First-principles data

When Rb2Pb2Sn2O7 [P-3] is calculated with PBE0@PBE, the computed E_g is 4.62 eV.